First-principles data

Cs2GaTaSe4S in C2, #5 was studied in DD-r2SCANH with spin-orbit coupling, where its calculated bandgap energy equals 1.34 eV. Al2Te3 in P-3m1 was studied in HSE06 hybrid DFT, where its calculated bandgap energy equals 1.67 eV. Measurements on Al2Te3 (phase not stated) find a band gap of 2.5 eV. AgMgAuHfO4 in Pmma, #51 was studied in HSE06 hybrid DFT, where its calculated bandgap energy equals 2.65 eV. lithium magnesium fluoride (Li2Mg3F8) in P43212, #96 was studied in HSE06 hybrid DFT, where its calculated bandgap energy equals 8.86 eV. Mo2SiS6 in Aem2, #39 was studied in HSE06 hybrid DFT, where its calculated bandgap energy equals 2.01 eV. Li8Ba3Ca3Si4N12 in P2 was studied in DD-r2SCANH with spin-orbit coupling, where its calculated bandgap energy equals 3.70 eV. Within HSE06 hybrid DFT, Rb4Nb4SbO6(B2O5)3(BO3) in P1 is found to have a calculated bandgap energy of 4.52 eV. thorium protactinium oxide (Th2Pa2O9) in P-3m1, #164 was studied in HSE06 hybrid DFT, where its calculated bandgap energy equals 4.66 eV.